Q: What does PBEsol+DMFT give for MnRuPdAl [F-43m] (remark: not the ground state)?
A: The largest local d moment surviving at long times in the paramagnet is 3.680 μ_B and the largest instantaneous d-shell magnetic moment is 3.825 μ_B.

Q: What does r²SCAN give for VHf3N4 [Pmm2, no. 25]?
A: The electron-phonon coupling parameter is 0.901 and the electronic mean free path ℓ at 300 K is 2.185 nm.

Q: What does PET-MAD-S 1.6 (machine-learned potential) give for CuRuHfMg [F-43m, no. 216]?
A: The Hill-averaged shear modulus GH is 44.46 GPa, the VRH-averaged elastic modulus E is 119.7 GPa, the second-order elastic constant C11 is 165.1 GPa, the second-order elastic constant C12 is 112.5 GPa, the second-order elastic constant C44 is 63.20 GPa and the Voigt-Reuss-Hill Poisson ratio ν_VRH is 0.347.

Task: estimate the MEAM (force field) result for rock-salt TiC [Fm-3m] (+1% uniaxial strain along [110]) (remark: without LO-TO splitting).
Answer: top zone-centre optical mode 702 cm-1